Simulation summary

r2SCAN+rVV10 gives the reaction MoO2Cl2 → MoO2Cl* + Cl* at a full inhibitor layer of (dimethylamino)trimethylsilane (bound by SiMe3(NMe2) + F* → C2H6N* + SiC3H9F; 2.5 per nm²) on amorphous HfO2 slab terminated by 6.7 F per nm² (A = 1.19 nm² per cell) (remark: not checked against measurements; one patch of a glass that a learned potential made; the slab has a lower form) a ΔE_r for forming the adsorbed products from the non-interacting reactants of -1.30 eV.